With r2SCAN+rVV10, we obtain for silver indium ditelluride (AgInTe2) (Pna21) a shear modulus of 13 GPa and a Young's modulus of 36 GPa.
Calculations on jadeite-type AlNaGe2O6 with r2SCAN yield a shear modulus of 62.9 GPa and a Young's modulus of 159 GPa.
Calculations on NbSiP (P4/nmm) with r2SCAN yield a shear modulus of 95 GPa and a Young's modulus of 240 GPa.
Calculations on SrNaP (P-62m) with r2SCAN yield a shear modulus of 32 GPa and a Young's modulus of 75 GPa.
Calculations on scandium orthoarsenate (ScAsO4) (I41/a) with PBE yield a shear modulus of 65.3 GPa and a Young's modulus of 172 GPa.
With r2SCAN+rVV10, we obtain for SnPtS (Pca21) a shear modulus of 69 GPa and a Young's modulus of 177 GPa.
Calculations on Zn2B2O5 (P-1) with r2SCAN yield a shear modulus of 45 GPa and a Young's modulus of 121 GPa.
With r2SCAN, we obtain for CaZn(CO3)2 (I-42d) a shear modulus of 27 GPa and a Young's modulus of 73 GPa.
Calculations on C20Sb3O2F5 (P-1) with r2SCAN+rVV10 yield a shear modulus of 61 GPa and a Young's modulus of 147 GPa.
Calculations on Al2EuLaO6 (R32) with PBE yield a shear modulus of 100.3 GPa and a Young's modulus of 253 GPa.
Calculations on PdSn3 (Cmce) with r2SCAN yield a shear modulus of 30 GPa and a Young's modulus of 79 GPa.
Calculations on CrNiCsBr6 (F-43m) with r2SCAN+U yield a shear modulus of 20 GPa and a Young's modulus of 51 GPa.
With r2SCAN, we obtain for vaesite (nickel disulphide) a shear modulus of 70 GPa and a Young's modulus of 168 GPa.
Calculations on Hf3EuLaN5 (R3m) with r2SCAN yield a shear modulus of 140 GPa and a Young's modulus of 340 GPa.
Calculations on SnCu2Tl2Se4 (Ccce) (NM calculation) with r2SCAN+rVV10 yield a shear modulus of 12 GPa and a Young's modulus of 33 GPa.
Calculations on ZnLa2O2Cl4 (P-4m2) with r2SCAN+rVV10 yield a shear modulus of 25 GPa and a Young's modulus of 64 GPa.
Calculations on Zr5Ga2N3 (R-3m) with PBE yield a shear modulus of 99 GPa and a Young's modulus of 245 GPa.
Calculations on Be2CuNaO4 (C2/m) with r2SCAN+rVV10 yield a shear modulus of 47 GPa and a Young's modulus of 119 GPa.
Calculations on NbLiNa2O4 (P21) with r2SCAN yield a shear modulus of 17 GPa and a Young's modulus of 45 GPa.
With r2SCAN+rVV10, we obtain for Cs2AgNbSe4 (Fddd) a shear modulus of 7 GPa and a Young's modulus of 18 GPa.
With r2SCAN, we obtain for V2CoH6 (Immm) a shear modulus of 60 GPa and a Young's modulus of 154 GPa.
With PBE, we obtain for MoSi2-type Al2Os a shear modulus of 142 GPa and a Young's modulus of 341 GPa.
With r2SCAN, we obtain for IrOs3Gd2 (P63/mmc) a shear modulus of 64 GPa and a Young's modulus of 174 GPa.
Calculations on AlLuB4 (Cmmm) with r2SCAN yield a shear modulus of 162 GPa and a Young's modulus of 377 GPa.
With r2SCAN, we obtain for Hf4SnB4S (P-6m2) a shear modulus of 140 GPa and a Young's modulus of 335 GPa.
Calculations on Ni4TmB (P6/mmm) with PBE yield a shear modulus of 79 GPa and a Young's modulus of 205 GPa.
With r2SCAN, we obtain for Al3CuRh4 (Im-3m) a shear modulus of 108 GPa and a Young's modulus of 277 GPa.
Calculations on TlSnSbO6 (P-421m) with r2SCAN+rVV10 yield a shear modulus of 70 GPa and a Young's modulus of 187 GPa.
With PBE, we obtain for Fe2W (Fd-3m) a shear modulus of 120 GPa and a Young's modulus of 311 GPa.
With r2SCAN, we obtain for Ta2CuSnAs4 (I-42m) a shear modulus of 12 GPa and a Young's modulus of 33 GPa.
Calculations on ThSiTe (I4/mmm) with r2SCAN yield a shear modulus of 44.1 GPa and a Young's modulus of 111 GPa.
With r2SCAN, we obtain for Heusler Co2ZrSn (Fm-3m) a shear modulus of 87 GPa and a Young's modulus of 222 GPa.